First-principles data

Pca2_1 Hf0.5Zr0.5O2(111) ferroelectric capacitor with Ir(111) electrodes under short-circuit boundary conditions, 6 cation planes thick, ordered alloy, fcc Ir strained to fit the film, abrupt single-domain model, polarization counted from cubic fluorite, with 1/2 H added for each outermost cation at its top interface, polarized toward the top interface, at the interface that the polarization points away from by r2SCAN+rVV10 (remark: not checked against measurements) → areal density of contacts from the film's Zr to the electrode's Ir 13.3 per nm², shortest length of contacts from the film's Zr to the electrode's Ir 3.05 Å, mean length of contacts from the film's Zr to the electrode's Ir 3.38 Å